rev-vdW-DF2 run on Ru3WTi2Ta2 (space group P4mm) finished: mean density of states in a window of roughly ±0.2 eV centred on EF = 0.494 states/eV per atom
r2SCAN meta-GGA run on Cu2BaP2 (space group P4/nmm) (remark: doubtful) finished: mean density of states in a window of roughly ±0.2 eV centred on EF = 0.388 states/eV per atom
DFT (PBEsol) run on NbB2 (space group P6/mmm), constrained to the CrB2 lattice finished: mean density of states in a window of roughly ±0.2 eV centred on EF = 0.214 states/eV per atom, average vF = 11.15 10⁵ m/s
PBEsol+SOC run on FeTiSi2 (space group Fm-3m), constrained to the MnFeSi2 lattice finished: mean density of states in a window of roughly ±0.2 eV centred on EF = 0.852 states/eV per atom, highest spin moment of any atom = 1.003 μ_B, largest single-atom μ_orb (magnitude) = 0.009 μ_B
r2SCAN meta-GGA run on PdPtLa2 (space group Pmc2_1) finished: mean density of states in a window of roughly ±0.2 eV centred on EF = 0.629 states/eV per atom
r2SCAN+rVV10 run on Mo3Ti (space group Fm-3m) finished: mean density of states in a window of roughly ±0.2 eV centred on EF = 0.788 states/eV per atom, average vF = 5.734 10⁵ m/s
WC run on Ag6Au2As (space group Immm) finished: mean density of states in a window of roughly ±0.2 eV centred on EF = 0.301 states/eV per atom
BEEF-vdW run on Hf3Pd5 (space group P4/mmm) finished: mean density of states in a window of roughly ±0.2 eV centred on EF = 0.539 states/eV per atom, VRH shear modulus G = 51.64 GPa, Young's modulus (Voigt–Reuss–Hill average) = 139.1 GPa, second-order elastic constant C11 = 194.9 GPa, second-order elastic constant C12 = 149.0 GPa, second-order elastic constant C13 = 108.3 GPa
r2SCAN meta-GGA run on RuCu3Al3 (space group R3m) finished: mean density of states in a window of roughly ±0.2 eV centred on EF = 0.470 states/eV per atom
SCAN+rVV10 run on Ni2PdPtMn4 (space group Cmmm), at p = 10 GPa finished: mean density of states in a window of roughly ±0.2 eV centred on EF = 0.580 states/eV per atom, spin polarization near the Fermi level = 9.34 %, highest spin moment of any atom = 3.563 μ_B
rev-vdW-DF2 run on Hf3Co4Al (space group R-3m), on the lattice of Hf3Ru4Al finished: mean density of states in a window of roughly ±0.2 eV centred on EF = 0.459 states/eV per atom, spin polarization near the Fermi level = 39.30 %, highest spin moment of any atom = 1.003 μ_B
DFT (PBEsol) run on TaNbPd6 (space group P-6m2), -2% biaxial strain in the (11-20) plane finished: mean density of states in a window of roughly ±0.2 eV centred on EF = 0.554 states/eV per atom, E_strained − E_unstrained = 15.73 meV atom⁻¹, average in-plane stress (σxx + σyy)/2 (tensile > 0) = -8.420 GPa
r2SCAN meta-GGA run on HfCo4Zn2Ge (space group P4/mmm) finished: mean density of states in a window of roughly ±0.2 eV centred on EF = 0.375 states/eV per atom, VRH shear modulus G = 85.76 GPa, Young's modulus (Voigt–Reuss–Hill average) = 224.1 GPa, second-order elastic constant C11 = 317.4 GPa, second-order elastic constant C12 = 95.47 GPa, second-order elastic constant C13 = 168.1 GPa
SCAN run on Al3CuAg2Mo2 (space group P4mm) finished: mean density of states in a window of roughly ±0.2 eV centred on EF = 0.453 states/eV per atom
r2SCAN meta-GGA run on Pd2Si (space group P6_3/mmc), constrained to the Co2Si lattice finished: mean density of states in a window of roughly ±0.2 eV centred on EF = 0.290 states/eV per atom
rVV10 run on Y4La (space group Cmmm) finished: mean density of states in a window of roughly ±0.2 eV centred on EF = 1.749 states/eV per atom
HSE06 hybrid DFT run on NiPt2Fe3Mn2 (space group Pmm2), at p = 6 GPa (remark: not the ground state; doubtful: it relaxed to a cell whose proportions differ from the given one's by over 8%) finished: mean density of states in a window of roughly ±0.2 eV centred on EF = 0.230 states/eV per atom, spin polarization near the Fermi level = -12.59 %, highest spin moment of any atom = 4.179 μ_B
r2SCAN meta-GGA run on Co2Fe3Pd2 (space group Imm2) (remark: doubtful: it relaxed to a cell whose proportions differ from the given one's by over 8%) finished: mean density of states in a window of roughly ±0.2 eV centred on EF = 0.666 states/eV per atom, spin polarization near the Fermi level = -64.34 %, highest spin moment of any atom = 3.180 μ_B
BEEF-vdW run on Ag5Ta (space group P-62m) finished: mean density of states in a window of roughly ±0.2 eV centred on EF = 0.488 states/eV per atom
DFT (PBEsol) run on Co8Ge (space group I4/mmm) finished: mean density of states in a window of roughly ±0.2 eV centred on EF = 0.991 states/eV per atom, spin polarization near the Fermi level = -55.81 %, highest spin moment of any atom = 1.526 μ_B
HSE12s run on CuMgBa (space group P4/nmm), biaxial ε∥ = +2%, (001) plane finished: mean density of states in a window of roughly ±0.2 eV centred on EF = 0.693 states/eV per atom
r2SCAN+SOC run on Cr8InGa (space group P4/m) finished: mean density of states in a window of roughly ±0.2 eV centred on EF = 0.101 states/eV per atom, highest spin moment of any atom = 2.353 μ_B, largest single-atom μ_orb (magnitude) = 0.010 μ_B
vdW-DF-cx run on NiFe2Mn (space group P4/mmm), +1.6% (001) biaxial strain, out-of-plane dimension fixed (remark: doubtful) finished: mean density of states in a window of roughly ±0.2 eV centred on EF = 1.082 states/eV per atom, average vF = 3.008 10⁵ m/s, spin polarization near the Fermi level = 10.18 %, highest spin moment of any atom = 1.943 μ_B
optB88-vdW run on ZrNb2SeTe5 (space group P3m1), biaxial ε∥ = +2.4%, (0001) plane finished: mean density of states in a window of roughly ±0.2 eV centred on EF = 0.714 states/eV per atom